DFT results

Compound	Symmetry	System	Functional	Result
tetragonal Ti₂NbCu₆Al₃	P4/mmm	-	DFT (r2SCAN)	density of states within about 0.4 eV of the Fermi level 0.471 states/eV per atom; spin polarisation near the Fermi level 11.59 %; largest spin moment on one atom 0.759 μB
W2MoSiC4	P3m1	-	HISS	density of states within about 0.4 eV of the Fermi level 0.378 states/eV per atom
orthorhombic Ir₃NiSi₂	Ibam	-	vdW-DF-cx	density of states within about 0.4 eV of the Fermi level 0.669 states/eV per atom
orthorhombic LaFeSe₃	Pnma	magnetic ordering: ferromagnetic	BEEF-vdW	density of states within about 0.4 eV of the Fermi level 0.694 states/eV per atom; spin polarisation near the Fermi level -49.98 %; largest spin moment on one atom 2.977 μB